Simulation summary

Task: estimate the HISS result for MgSc2Pd4Sn (11-20) in R-3m, #166 (thickness t = 11.4 Å).
Answer: work function Φ 3.98 eV

Q: What does PBEsol give for BaPtGa (001) in P213, #198 (thickness t = 3.4 Å)?
A: The computed VBM–CBM gap is 0.00 eV.

Task: estimate the r2SCAN result for Sc3AgIn2 in P4/mmm.
Answer: density of states within about 0.2 eV of the Fermi energy 0.715 states/eV per atom

Task: estimate the r2SCAN+D3(BJ) result for a 2D slab of Co2AsTe2 in P63/mmc, #194 (2 monolayers) (remark: doubtful).
Answer: cleavage energy E_cl 0.51 J m-2

Q: What does DSH give for neutral V_As (site 3 of 3) in Al7P2As3Sb2 in R3m, #160 (56 atoms per supercell) (remark: doubtful)?
A: The total spin moment per cell is 0.500 Bohr magnetons and the largest local spin magnetic moment μ_spin is 0.040 Bohr magnetons.

Task: estimate the r2SCAN+rVV10 result for Pb_In (site 2 of 2) in In2Al5As5Sb2 in Cm, #8 (1 out of 6) (remark: doubtful).
Answer: ΔE_sub 1.49 eV

Q: What does PET-MAD-S 1.6+D3(BJ) (machine-learned potential) give for a neutral As interstitial in Al4AsSb3 in I-42m (32-atom cell, from the pure elements)?
A: The ΔE_f is 2.56 eV.

Q: What does optB88-vdW give for Mo_Fe in ScFeAl5 in P4/mmm, #123 (1 out of 4)?
A: The density of states within about 0.4 eV of the Fermi energy is 0.476 states/eV per atom.